Compound  Symmetry  Case  Functional  Result
In3Pd2  P-3m1, #164  -1.6% biaxial strain parallel to (0001)  SCAN  electronic density of states near the Fermi level (within about 0.2 eV) 0.253 states/eV per atom
RhLi  P-6m2, #187  -  PBEsol  electronic density of states near the Fermi level (within about 0.2 eV) 0.834 states/eV per atom; direction-averaged ω_p 7.183 eV; unscreened plasma energy in the basal plane 8.786 eV; orientationally averaged ρλ figure of merit 7.278 10⁻¹⁶ Ω m²; basal-plane resistivity scaling figure of merit (ρ_0λ) 4.867 10⁻¹⁶ Ω m²
NbRh2Cu  Fm-3m  -  HISS+SOC  electronic density of states near the Fermi level (within about 0.2 eV) 0.162 states/eV per atom; ⟨v_F⟩ 5.986 10⁵ m/s
SnCu2Ti  I4/mmm, #139  -  PBEsol  electronic density of states near the Fermi level (within about 0.2 eV) 0.742 states/eV per atom; ⟨v_F⟩ 3.559 10⁵ m/s; VRH shear modulus G 25.27 GPa; Hill-averaged Young's modulus 70.96 GPa; stiffness matrix element C11 203.0 GPa; stiffness matrix element C12 80.68 GPa
PdAgO2  Pmmm  -  LDA  electronic density of states near the Fermi level (within about 0.2 eV) 0.441 states/eV per atom; ⟨v_F⟩ 3.233 10⁵ m/s
α-IrV  Cmmm, #65  -2.4% [010] uniaxial strain  r2SCAN  electronic density of states near the Fermi level (within about 0.2 eV) 0.508 states/eV per atom; ⟨v_F⟩ 3.130 10⁵ m/s; energy relative to the unstrained structure 8.061 meV per atom; σ_uniaxial (tensile > 0) -7.767 GPa
Ag2La2O5  C2/m, #12  -1.5% biaxial strain parallel to (100)  optB88-vdW  electronic density of states near the Fermi level (within about 0.2 eV) 0.285 states/eV per atom
CuRu2Hf3  P4/mmm, #123  -  HSE06  electronic density of states near the Fermi level (within about 0.2 eV) 0.378 states/eV per atom
ordered Sn0.375Si0.125Ge0.5  Cm, #8  -  PBEsol  electronic density of states near the Fermi level (within about 0.2 eV) 0.117 states/eV per atom
Hf4Si3Ge  Pmm2  -  PBEsol  electronic density of states near the Fermi level (within about 0.2 eV) 0.353 states/eV per atom
SnCuAg  P-6m2, #187  -  r2SCAN  electronic density of states near the Fermi level (within about 0.2 eV) 0.262 states/eV per atom; ⟨v_F⟩ 10.11 10⁵ m/s
Ta2CSb  P63/mmc  -  mBEEF  electronic density of states near the Fermi level (within about 0.2 eV) 0.500 states/eV per atom